At the PBE0-D3(BJ) level, the gas-phase reaction Zr(NMe2)3(NiPr2) → Zr(NMe2)3 + NiPr2 shows an initial-state Zr-N bond length for the ligand that is lost of 2.047 Å, a total Wiberg-Mayer bond index to the leaving ligand of 0.96, a relaxed force constant (1/compliance constant) of the scissile bond of 277 N/m, a sum of Bader atomic charges over the leaving ligand in the reactant of -0.58 e and a non-ZPE-corrected dissociation energy to fragments in their unrelaxed geometries of 408 kJ mol⁻¹.
At the PBE0-D3(BJ) level, the gas-phase reaction Zr(NHMe)(OMe)3 → Zr(OMe)3 + NHMe shows an initial-state Zr-N bond length for the ligand that is lost of 2.045 Å, a total Wiberg-Mayer bond index to the leaving ligand of 0.96, a relaxed force constant (1/compliance constant) of the scissile bond of 289 N/m, a sum of Bader atomic charges over the leaving ligand in the reactant of -0.60 e and a non-ZPE-corrected dissociation energy to fragments in their unrelaxed geometries of 398 kJ mol⁻¹.